- Ti diffusion in bulk Cu: GGA-PBEsol (remark: the same calculation in r2SCAN missed its lab check) sum of migration energy and any defect formation energy 1.97 eV